r²SCAN+rVV10 predicts that C₈H₆O₄ (space group P2₁/c) has an E_hull of 347 meV atom⁻¹, a cohesive energy E_c of 5.14 eV atom⁻¹ and a D_calc of 1.69 g/cc. r2SCAN gives Dy₂Te₄SO₁₄ (space group P1̄) an electron effective mass m* of 2.40 mₑ. r2SCAN predicts that NiAs-type CoSb (space group P6₃/mmc) has a 11 component of the elastic stiffness tensor in Voigt notation of 190 GPa, a 12 component of the elastic stiffness tensor in Voigt notation of 64.6 GPa, a 13 component of the elastic stiffness tensor in Voigt notation of 72.6 GPa, a 33 component of the elastic stiffness tensor in Voigt notation of 224 GPa and a 44 component of the elastic stiffness tensor in Voigt notation of 95.5 GPa. r²SCAN+SOC predicts that C₇H₆N₂O₃ (space group P2₁/c) has a valence-band spin splitting Δ_v of 0.00 meV, a spin-splitting coefficient α_VB of 0.00 eV Å, a spin splitting Δ_CB of 0.00 meV and a conduction-band spin-splitting coefficient α of 0.00 eV Å. r2SCAN predicts that PdZn₂ (space group C2/c) has a mean Bader effective charge Q_B of Pd of -0.62 e and a mean Bader effective charge Q_B of Zn of 0.31 e. r2SCAN predicts that VRhGa (space group P6₃/mmc) has an interband ε_2 at 3 eV of 12 and an interband ε_2 at 5 eV of 10. r²SCAN+rVV10 gives C₁₀H₁₀Cl₂ (space group P2₁) an electron density-of-states effective mass of 9.6 mₑ, a 300 K effective density of conduction-band states N_C of 7.5e+20 per cm³, an E_CB2 − E_CB1 of 0.00 eV, a m_h* of 4.7 mₑ, a hole density-of-states effective mass of 4.8 mₑ and an effective valence band density of states (300 K) of 2.7e+20 per cm³. r2SCAN gives K₂MnRh₂S₆ (space group C2/m) a S 3p PDOS per atom integrated over occupied states of 4.7 and a centre of gravity of the occupied S 3p states with respect to the top of the valence band of -2.99 eV. r2SCAN gives Nb₂W₃Mo₆ (space group C2/m) a Nb 4d PDOS per atom integrated over occupied states of 4.2, a centroid of the occupied Nb 4d PDOS (E_F = 0) of -2.31 eV, a W 5d PDOS per atom integrated over occupied states of 4.9, a centroid of the occupied W 5d PDOS (E_F = 0) of -2.78 eV, a Mo 4d PDOS per atom integrated over occupied states of 5.2 and a centroid of the occupied Mo 4d PDOS (E_F = 0) of -2.81 eV. r2SCAN gives Li₄PdSbO₆ (space group C2) a nearest-neighbour bond length d(Sb–O) of 1.97 Å, a nearest-neighbour bond length d(Pd–O) of 2.01 Å and a nearest-neighbour bond length d(Li–O) of 2.07 Å. r2SCAN gives LaScNi₁₀ (space group Pmmm) a magnetic moment on the lanthanum atom of -0.08 μ_B and a magnetic moment on the scandium atom of -0.11 μ_B. r2SCAN predicts that Mg₂RhIn₂ (space group Ibam) (remark: elastically unstable) has a 11 component of the elastic stiffness tensor in Voigt notation of 69.2 GPa, a 12 component of the elastic stiffness tensor in Voigt notation of 51.5 GPa, a 13 component of the elastic stiffness tensor in Voigt notation of 33.8 GPa, a 22 component of the elastic stiffness tensor in Voigt notation of 103 GPa, a 23 component of the elastic stiffness tensor in Voigt notation of 40.7 GPa and a 33 component of the elastic stiffness tensor in Voigt notation of 77.4 GPa. r²SCAN+rVV10 predicts that CsRbSiTeSeS (space group C2/m) has an electron density-of-states effective mass of 1.3 mₑ, a 300 K effective density of conduction-band states N_C of 3.5e+19 per cm³, an E_CB2 − E_CB1 of 0.40 eV, a m_h* of 1.4 mₑ, a hole density-of-states effective mass of 1.4 mₑ and an effective valence band density of states (300 K) of 4e+19 per cm³. r²SCAN+rVV10 predicts that La₅GeS₄ (space group I4/m) has an electric field gradient V_zz at Ge of 2.60 ×10²¹ V/m², an asymmetry parameter η of the Ge EFG tensor of 0.00, an unsigned quadrupole coupling constant (QCC) of Ge of 12.3 MHz, a highest nuclear quadrupole resonance frequency of germanium of 2.06 MHz, an electric field gradient V_zz at S of -0.40 ×10²¹ V/m² and an asymmetry parameter η of the S EFG tensor of 0.84. r²SCAN+rVV10 predicts that Cs₄Ca₃InCl₁₂ (space group Im3̄m) has a nearest-neighbour bond length d(Ca–Cl) of 2.68 Å, a nearest-neighbour bond length d(In–Cl) of 2.70 Å and a nearest-neighbour bond length d(Cs–Cl) of 3.81 Å. r²SCAN+rVV10 gives FrAgPaSe₃ (space group Cmcm) a mean atomic volume of 31.2 Å³ per atom. r2SCAN predicts that Ti2V4Ge3C3 (space group C2/c) has an electric field gradient V_zz at Ti of -0.44 ×10²¹ V/m², an asymmetry parameter η of the Ti EFG tensor of 0.43, an unsigned quadrupole coupling constant (QCC) of Ti of 2.62 MHz and a highest nuclear quadrupole resonance frequency of titanium of 0.551 MHz. r2SCAN predicts that TiPd₆Te (space group P4/mmm) has a Fermi-level density of states of 0.59 per eV per atom. HSE06 predicts that Mn₂HfGe₄O₁₂ (space group P4/nbm) has a calculated band gap of 3.34 eV. r²SCAN+SOC gives AgPN₂ (space group I4̄2d) a valence-band spin splitting Δ_v of 110 meV and a spin splitting Δ_CB of 0.00 meV. r2SCAN predicts that La₄PNS₂ (space group P2/m) has a reflection dip wavelength λ_dip of 670 nm and a reflectivity at the dip of 5 %. r2SCAN predicts that BaSrPtO₃ (space group C2/m) has an energy separation between the two highest valence bands of 0.15 eV. r2SCAN predicts that HfPd₆Al₅ (space group Immm) has a 11 component of the elastic stiffness tensor in Voigt notation of 247 GPa, a 12 component of the elastic stiffness tensor in Voigt notation of 157 GPa, a 13 component of the elastic stiffness tensor in Voigt notation of 95.5 GPa, a 22 component of the elastic stiffness tensor in Voigt notation of 199 GPa, a 23 component of the elastic stiffness tensor in Voigt notation of 152 GPa and a 33 component of the elastic stiffness tensor in Voigt notation of 257 GPa. HSE06 predicts that Fr₂IF (space group P4/nmm) has a calculated E_g (direct) of 4.66 eV, a calculated band gap including spin-orbit coupling of 4.27 eV and a calculated lowest direct bandgap including spin-orbit interaction of 4.27 eV.